RbF2 (I4/mmm)
functional: r²SCAN+SOC
volume: 18.7 Å³ per atom

SnTiGe2Te2 (P4mm)
functional: GGA-PBEsol
lowest optical phonon at the zone centre (negative if imaginary): 39.29 cm⁻¹

BaNbNO2 (P4mm)
functional: r²SCAN
volume: 14.6 Å³ per atom

Pt2CuAl (I4/mmm)
functional: r²SCAN
remark: without LO-TO splitting
highest zone-center phonon: 282 cm⁻¹

Zn3TeS2 (I212121), +3% biaxial strain in the (001) plane, other dimensions held
functional: GGA-PBEsol
calculated smallest direct gap: 0.767 eV

La3Bi2Te (Immm)
functional: PET-OMAD-S (machine-learned potential)
remark: without LO-TO splitting
highest zone-center phonon: 124 cm⁻¹

HgZn3S4 (Cm)
functional: PET-OMAD-S (machine-learned potential)
volume: 20.6 Å³ per atom

Zr3Rh2AuAl3 (P-62m)
functional: r²SCAN
lattice constant a: 7.264 Å
lattice constant c: 3.478 Å
density: 7.914 g/cm³
mean distance to the nearest neighbour: 2.697 Å

MgCd2Zn3Se6 (Cm)
functional: HSE
formation energy: -0.91 eV per atom

AgCuSn4 (P4/mmm)
functional: GGA-PBEsol
lowest optical phonon at the zone centre (negative if imaginary): 53.74 cm⁻¹

La2Rh4NiPtB2 (I4/mmm)
functional: optB88-vdW
density of states within about 0.4 eV of the Fermi level: 0.248 states/eV per atom
energy of mixing from LaRh2PtB and LaRh2NiB in the P4/mmm structure: -1.399 meV/atom

AlP (P4_2/mnm)
functional: r²SCAN
lattice constant a: 6.634 Å
lattice constant c: 3.893 Å
density: 2.247 g/cm³
mean distance to the nearest neighbour: 2.352 Å
shortest distance from Al to its first shell of neighbours: 2.352 Å
longest distance from Al to its first shell of neighbours: 2.386 Å
experiment: AlP (cubic, F-43m): density 2.4 g/cm³ (300 K)

ordered Hf0.5Zr0.5NbGe (I4mm)
functional: GGA-PBEsol
lowest optical phonon at the zone centre (negative if imaginary): 101.3 cm⁻¹

fluorite CaF2, sheared by +1.12% between the [110] and [001] axes
functional: DD-r²SCANH
calculated band gap: 12.77 eV
experiment: unstrained CaF2 (Fm-3m): band gap 12.0 eV (298 K)

Hf2WSSe5 (P3m1)
functional: rVV10
bulk modulus: 39 GPa

Hf3Pt2 (P-3m1)
functional: PET-MAD-S 1.6 (machine-learned potential)
volume: 20.8 Å³ per atom

Co2NiGe2 (R3m), -0.8% uniaxial strain along [11-20]
functional: r²SCAN
lowest optical phonon at the zone centre (negative if imaginary): 126.2 cm⁻¹

Ni5PdCu2 (I4/mmm)
functional: PET-OMat-S (machine-learned potential)
lowest optical phonon at the zone centre (negative if imaginary): 105.4 cm⁻¹

MgZn4Se3Te2 (R3m), +1% biaxial strain in the (0001) plane
functional: HSE
calculated band gap: 1.57 eV

FrBiN2 (Fd-3m), at the lattice parameters of FrNbN2
functional: PET-MAD-S 1.6 (machine-learned potential)
remark: without LO-TO splitting
highest zone-center phonon: 1132 cm⁻¹

MnZn2CoSe4 (P-42m), -0.75% uniaxial strain along [001]
functional: MACE-MPA-0 (machine-learned potential)
remark: doubtful: it relaxed to a cell whose proportions differ from the given one's by over 8%
lowest optical phonon at the zone centre (negative if imaginary): 56.21 cm⁻¹

SbGeSi6 (R3)
functional: GGA-PBEsol
lowest optical phonon at the zone centre (negative if imaginary): 63.88 cm⁻¹
resistivity from phonons at 300 K (in the basal plane): 79.99 μΩ cm
resistivity from phonons at 300 K (along c): 62.59 μΩ cm
electron-phonon coupling constant λ: 0.910
electrons' mean free path at 300 K: 3.274 nm

Sb2S2Te (C2/m)
functional: vdW-DF2
highest zone-centre vibration of the computed cell: 224.1 cm⁻¹

ordered Zr0.5Ti0.5Ta2Mo3 (C2/m)
functional: r²SCAN
remark: without LO-TO splitting
highest zone-center phonon: 249 cm⁻¹